Calculated properties

| Formula | Case | Theory | Remark | Molecular E_ads, negative for exothermic adsorption [eV] |
|---|---|---|---|---|
| amorphous SiO₂ with 4.1×10¹⁴ OH/cm² | H2O adsorbed on a full inhibitor layer of pivalic acid (bound by tBuCOOH + OH* → C5H9O2* + H2O; 2.8 per nm²), 1.45 nm² supercell | ωB97M-V//r²SCAN+rVV10 | r2SCAN+rVV10 missed its lab check on layers' densities and losses; one patch of a glass that a learned potential made; the slab has a lower form | -0.49 |
| a-Si₃N₄ surface bearing 4.3 NH₂ groups and 4.3 NH groups per nm² | MoCl5 adsorbed on a full inhibitor layer of 2,2,6,6-tetramethyl-3,5-heptanedione (enol) (bound by Hthd + NH2* → C11H19O2* + NH3; 1.7 per nm²), 1.16 nm² supercell | rev-vdW-DF2//r²SCAN+rVV10 | not checked against measurements; its electronic state is in doubt; one patch of a glass that a learned potential made; the slab has a lower form | -0.70 |
| clean W(110) surface | methoxo(methyl)bis(methylcyclopentadienyl)hafnium adsorbed on a full inhibitor layer of butylphosphonic acid (bound by BuPO3H2 → PC4H10O3* + ½ H2; 5.4 per nm²), 1.48 nm² supercell | optB88-vdW//r²SCAN+rVV10 | not checked against measurements | -0.82 |